formula & space group & system & method & remark & result \\
\hline
In$_4$PAsSb$_2$ & P$\bar{4}$m2 & neutral As$_{P}$ defect, 32-atom simulation cell & N12-SX & - & computed largest energy gap near the Fermi level 0.284 eV; computed electronic gap between occupied and empty levels 0.284 eV \\
Cu8Sn & I4/mmm & (001) surface, 5.6 Å film & WC & doubtful: it includes the strain energy of another functional's geometry & surface energy γ 1.81 J m⁻² \\
CrB$_2$ & P6$_3$/mmc & neutral V$_{B}$ defect (site 2 of 3), 48-atom supercell, B-rich conditions & PBEsol & - & E$_{form}$ 1.44 eV \\
InGaSn2 & P4/mmm & Cd substituting for Ga, 1 in 8 & PBEsol & doubtful: the cells may differ in a second way, such as a distortion that only some of them made, so their differences needn't come from the stated change & DOS near E$_F$ (about ±0.4 eV) 0.470 states/eV per atom \\
Au5AgGa & P4/mmm & - & HSE06 & - & DOS near E$_F$ (about ±0.4 eV) 0.241 states/eV per atom \\
Au4Ag7Sb & C2/m & - & r2SCAN+D3(BJ)-ATM & - & DOS near E$_F$ (about ±0.4 eV) 0.245 states/eV per atom \\
SnCu$_2$Sc$_2$ & P4/mbm & - & N12 & - & DOS near E$_F$ (about ±0.2 eV) 0.550 states/eV per atom \\
NbIr & P4/mmm & - & SCAN & - & DOS near E$_F$ (about ±0.4 eV) 0.770 states/eV per atom \\